Calculated properties

Formula & System & Method & Average distance from gallium to the nitrogen donor in the ligand's ring [Å] & Mean Ga–O(hydroxido) bond length [Å] & Average gallium–water bond length [Å] & n_HB donated to outer-shell waters & no. of H-bonds accepted from outer H₂O \\
\hline
aqueous [Ga(C2H3N3)(OH)(H2O)4]²⁺ & octahedral, singlet, ligand bound by 1 ring N, protonated at ring N; ligand, in any protonation state: 1,2,3-triazole & B3LYP-D4/C-PCM with 12 explicit outer waters & 2.087 & 1.905 & 2.033 & 10 & 3 \\